beta-Si3N4, (Mg_{Si} + H_{i}) complex, charge -1, atom: N with 1 H at 1.05 Å, 2 Si at 1.74 Å and 1 Mg at 2.03 Å, 1.0 Å from the defect
functional: r2SCAN
ground-state Bader charge of N: -2.08 e
change in N Bader charge relative to the perfect crystal: 0.23 e

dried amorphous SiO2, with strained, exposed Si and 1.4 free OH per nm², N atom (in C6H16HfN2; bonded to 2 C and Hf, and to Si of the surface) of reacted Hf(NEtMe)4 (split into C6H16HfN2 (on O and Si) and 2 × C3H8N (on Si)), coverage 0.69 per nm²
functional: r2SCAN on r2SCAN+rVV10 geometries
remark: one small patch, and a learned potential made the glass; the surface is metastable, as it has a lower form; other products may be lower
Bader charge on N in the ground state: -1.54 e
final-state Bader charge of N, including the core-hole charge: -1.34 e
gain in QTAIM electron population of the adsorbate due to the core hole (exaggerates the charge transfer): 0.20